First-principles data

Calculations on Sc at the Ga position in CuAu-I ordered In0.5Ga0.5As (P-4m2) (In and Ga in alternate (001) planes (the real alloy is mostly random), charge 0, atom: As with 1 Ga at 2.45 Å, 1 Sc at 2.62 Å and 2 In at 2.62 Å, 2.6 Å from the defect) with r²SCAN ΔSCF (remark: such values missed their lab check; one k-point can split like atoms by about 0.3 eV) yield an As 3d core-level binding energy shift from the defect-free crystal of -0.28 eV, an As 3d BE shift due to initial-state effects, relative to the perfect lattice of -0.36 eV and a ΔE_B(As 3d) due to final-state effects (vs. the pristine host) of 0.08 eV.